{"compound": "SSiY2", "space_group": "No. 141", "system": "temperature: 300, mass of: S, mass: 79.0", "method": "Boltzmann equation in r²SCAN, with S's mass set to 79", "mean width of the phonons, as a share of their frequency, at 300 K by the Boltzmann equation in r2SCAN, with one element's mass changed [%]": 0.46, "share of the lattice thermal conductivity that is tunnelling between modes at 300 K by the Boltzmann equation in r2SCAN, with one element's mass changed [%]": 1.21, "share of the heat-carrying phonons' scattering that is by four-phonon collisions at 300 K by the Boltzmann equation in r2SCAN, with one element's mass changed [%]": 13.9, "free path beyond which half of the heat is carried at 300 K by the Boltzmann equation in r2SCAN, with one element's mass changed [nm]": 69.9}
{"compound": "Ca4Bi2O", "space_group": "I4/mmm", "system": "temperature: 300, mass of: Ca, mass: 137.3", "method": "Boltzmann equation in r²SCAN+rVV10, with Ca's mass set to 137.3", "mean width of the phonons, as a share of their frequency, at 300 K by the Boltzmann equation in r2SCAN, with one element's mass changed [%]": 28.84}
{"compound": "inverse trirutile Cr2O6W", "space_group": "No. 136", "system": "temperature: 300, mass of: W, mass: 127.6", "method": "Boltzmann equation in r²SCAN, with W's mass set to 127.6", "mean width of the phonons, as a share of their frequency, at 300 K by the Boltzmann equation in r2SCAN, with one element's mass changed [%]": 0.90, "share of the lattice thermal conductivity that is tunnelling between modes at 300 K by the Boltzmann equation in r2SCAN, with one element's mass changed [%]": 2.00, "share of the heat-carrying phonons' scattering that is by four-phonon collisions at 300 K by the Boltzmann equation in r2SCAN, with one element's mass changed [%]": 3.0, "free path beyond which half of the heat is carried at 300 K by the Boltzmann equation in r2SCAN, with one element's mass changed [nm]": 89.3}
{"compound": "AlLi5O4", "space_group": "No. 61", "system": "temperature: 300, mass of: Al, mass: 45.0", "method": "Boltzmann equation in r²SCAN, with Al's mass set to 45", "mean width of the phonons, as a share of their frequency, at 300 K by the Boltzmann equation in r2SCAN, with one element's mass changed [%]": 1.97, "share of the lattice thermal conductivity that is tunnelling between modes at 300 K by the Boltzmann equation in r2SCAN, with one element's mass changed [%]": 11.36, "share of the heat-carrying phonons' scattering that is by four-phonon collisions at 300 K by the Boltzmann equation in r2SCAN, with one element's mass changed [%]": 3.5, "free path beyond which half of the heat is carried at 300 K by the Boltzmann equation in r2SCAN, with one element's mass changed [nm]": 35.0}
{"compound": "famatinite-type AsCu3Se4", "system": "temperature: 300, grain: 20, mass of: As, mass: 27.0", "method": "Boltzmann equation in r²SCAN, with As's mass set to 27", "mean width of the phonons, as a share of their frequency, at 300 K by the Boltzmann equation in r2SCAN, with one element's mass changed [%]": 2.94, "share of the lattice thermal conductivity that is tunnelling between modes at 300 K by the Boltzmann equation in r2SCAN, with one element's mass changed [%]": 2.39, "share of the heat-carrying phonons' scattering that is by four-phonon collisions at 300 K by the Boltzmann equation in r2SCAN, with one element's mass changed [%]": 14.5, "free path beyond which half of the heat is carried at 300 K by the Boltzmann equation in r2SCAN, with one element's mass changed [nm]": 109.3}
{"compound": "Cu2InS3", "space_group": "Cc", "system": "temperature: 300, mass of: In, mass: 63.5", "method": "Boltzmann equation in r²SCAN, with In's mass set to 63.5", "mean width of the phonons, as a share of their frequency, at 300 K by the Boltzmann equation in r2SCAN, with one element's mass changed [%]": 2.12, "share of the lattice thermal conductivity that is tunnelling between modes at 300 K by the Boltzmann equation in r2SCAN, with one element's mass changed [%]": 1.79, "share of the heat-carrying phonons' scattering that is by four-phonon collisions at 300 K by the Boltzmann equation in r2SCAN, with one element's mass changed [%]": 17.4, "free path beyond which half of the heat is carried at 300 K by the Boltzmann equation in r2SCAN, with one element's mass changed [nm]": 208.8}
{"compound": "P2Sn2Sr", "space_group": "No. 166", "system": "temperature: 300, mass of: P, mass: 75.0", "method": "Boltzmann equation in r²SCAN, with P's mass set to 75", "mean width of the phonons, as a share of their frequency, at 300 K by the Boltzmann equation in r2SCAN, with one element's mass changed [%]": 1.14, "share of the lattice thermal conductivity that is tunnelling between modes at 300 K by the Boltzmann equation in r2SCAN, with one element's mass changed [%]": 3.02, "share of the heat-carrying phonons' scattering that is by four-phonon collisions at 300 K by the Boltzmann equation in r2SCAN, with one element's mass changed [%]": 7.7, "free path beyond which half of the heat is carried at 300 K by the Boltzmann equation in r2SCAN, with one element's mass changed [nm]": 19.2}
{"compound": "cubic EuF2", "system": "temperature: 300, mass of: F, mass: 79.9", "method": "Boltzmann equation in r²SCAN, with F's mass set to 79.9", "mean width of the phonons, as a share of their frequency, at 300 K by the Boltzmann equation in r2SCAN, with one element's mass changed [%]": 2.07, "share of the lattice thermal conductivity that is tunnelling between modes at 300 K by the Boltzmann equation in r2SCAN, with one element's mass changed [%]": 3.09, "share of the heat-carrying phonons' scattering that is by four-phonon collisions at 300 K by the Boltzmann equation in r2SCAN, with one element's mass changed [%]": 19.3, "free path beyond which half of the heat is carried at 300 K by the Boltzmann equation in r2SCAN, with one element's mass changed [nm]": 12.5}
{"compound": "FeGd3O6", "space_group": "No. 36", "system": "temperature: 300, mass of: Gd, mass: 89.0", "method": "Boltzmann equation in r²SCAN, with Gd's mass set to 89", "mean width of the phonons, as a share of their frequency, at 300 K by the Boltzmann equation in r2SCAN, with one element's mass changed [%]": 1.98, "share of the lattice thermal conductivity that is tunnelling between modes at 300 K by the Boltzmann equation in r2SCAN, with one element's mass changed [%]": 8.88, "share of the heat-carrying phonons' scattering that is by four-phonon collisions at 300 K by the Boltzmann equation in r2SCAN, with one element's mass changed [%]": 4.2, "free path beyond which half of the heat is carried at 300 K by the Boltzmann equation in r2SCAN, with one element's mass changed [nm]": 50.7}
{"compound": "YCrO3", "space_group": "Pnma", "system": "temperature: 300, mass of: Cr, mass: 27.0", "method": "Boltzmann equation in r²SCAN, with Cr's mass set to 27", "mean width of the phonons, as a share of their frequency, at 300 K by the Boltzmann equation in r2SCAN, with one element's mass changed [%]": 1.34, "share of the lattice thermal conductivity that is tunnelling between modes at 300 K by the Boltzmann equation in r2SCAN, with one element's mass changed [%]": 4.64, "share of the heat-carrying phonons' scattering that is by four-phonon collisions at 300 K by the Boltzmann equation in r2SCAN, with one element's mass changed [%]": 5.1, "free path beyond which half of the heat is carried at 300 K by the Boltzmann equation in r2SCAN, with one element's mass changed [nm]": 75.4}
{"compound": "Al6IrO12", "space_group": "R-3", "system": "temperature: 300, mass of: Al, mass: 114.8", "method": "Boltzmann equation in r²SCAN, with Al's mass set to 114.8", "mean width of the phonons, as a share of their frequency, at 300 K by the Boltzmann equation in r2SCAN, with one element's mass changed [%]": 2.29, "share of the lattice thermal conductivity that is tunnelling between modes at 300 K by the Boltzmann equation in r2SCAN, with one element's mass changed [%]": 8.26, "share of the heat-carrying phonons' scattering that is by four-phonon collisions at 300 K by the Boltzmann equation in r2SCAN, with one element's mass changed [%]": 4.8, "free path beyond which half of the heat is carried at 300 K by the Boltzmann equation in r2SCAN, with one element's mass changed [nm]": 54.5}
{"compound": "Ba3Cr2S6", "space_group": "No. 167", "system": "temperature: 300, mass of: S, mass: 79.0", "method": "Boltzmann equation in r²SCAN, with S's mass set to 79", "mean width of the phonons, as a share of their frequency, at 300 K by the Boltzmann equation in r2SCAN, with one element's mass changed [%]": 1.88, "share of the lattice thermal conductivity that is tunnelling between modes at 300 K by the Boltzmann equation in r2SCAN, with one element's mass changed [%]": 12.64, "share of the heat-carrying phonons' scattering that is by four-phonon collisions at 300 K by the Boltzmann equation in r2SCAN, with one element's mass changed [%]": 4.6, "free path beyond which half of the heat is carried at 300 K by the Boltzmann equation in r2SCAN, with one element's mass changed [nm]": 23.3}
{"compound": "CdCu6Fe2S12Sn3", "space_group": "No. 82", "system": "temperature: 300, mass of: Cd, mass: 65.4", "method": "Boltzmann equation in r²SCAN, with Cd's mass set to 65.4", "mean width of the phonons, as a share of their frequency, at 300 K by the Boltzmann equation in r2SCAN, with one element's mass changed [%]": 2.75, "share of the lattice thermal conductivity that is tunnelling between modes at 300 K by the Boltzmann equation in r2SCAN, with one element's mass changed [%]": 4.17, "share of the heat-carrying phonons' scattering that is by four-phonon collisions at 300 K by the Boltzmann equation in r2SCAN, with one element's mass changed [%]": 17.2, "free path beyond which half of the heat is carried at 300 K by the Boltzmann equation in r2SCAN, with one element's mass changed [nm]": 137.3}
{"compound": "HLaSi", "space_group": "No. 63", "system": "temperature: 300, mass of: Si, mass: 72.6", "method": "Boltzmann equation in r²SCAN, with Si's mass set to 72.6", "mean width of the phonons, as a share of their frequency, at 300 K by the Boltzmann equation in r2SCAN, with one element's mass changed [%]": 0.65, "share of the lattice thermal conductivity that is tunnelling between modes at 300 K by the Boltzmann equation in r2SCAN, with one element's mass changed [%]": 0.58, "share of the heat-carrying phonons' scattering that is by four-phonon collisions at 300 K by the Boltzmann equation in r2SCAN, with one element's mass changed [%]": 7.8, "free path beyond which half of the heat is carried at 300 K by the Boltzmann equation in r2SCAN, with one element's mass changed [nm]": 54.3}
{"compound": "BaO7Sr2Ti2", "space_group": "No. 139", "system": "temperature: 300, mass of: Ba, mass: 87.6", "method": "Boltzmann equation in r²SCAN, with Ba's mass set to 87.6", "mean width of the phonons, as a share of their frequency, at 300 K by the Boltzmann equation in r2SCAN, with one element's mass changed [%]": 13.76}
{"compound": "BaGd2O4", "space_group": "Pnma", "system": "temperature: 300, mass of: Ba, mass: 87.6", "method": "Boltzmann equation in r²SCAN, with Ba's mass set to 87.6", "mean width of the phonons, as a share of their frequency, at 300 K by the Boltzmann equation in r2SCAN, with one element's mass changed [%]": 2.60, "share of the lattice thermal conductivity that is tunnelling between modes at 300 K by the Boltzmann equation in r2SCAN, with one element's mass changed [%]": 9.07, "share of the heat-carrying phonons' scattering that is by four-phonon collisions at 300 K by the Boltzmann equation in r2SCAN, with one element's mass changed [%]": 5.7, "free path beyond which half of the heat is carried at 300 K by the Boltzmann equation in r2SCAN, with one element's mass changed [nm]": 27.1}